First-principles data

According to PET-MAD-S 1.6 (machine-learned potential), AlRhRuTi [F-43m, #216] (-1.2% biaxial strain in the (110) plane) has a mean atomic volume of 13.7 A^3/atom.
At the GAM level, GaPdBa [P21/c, #14] (on the lattice of CaPdGa) shows a density of states within about 0.4 eV of the Fermi energy of 0.546 states/eV per atom.
According to MACE-MPA-0 (machine-learned potential), Sn2MnIn2S6 [C2/m, #12] has a K0 of 43 GPa.
At the PBE0 level, SnTiBa2O6 [P4/mmm, #123] shows a computed min. direct gap of 4.270 eV.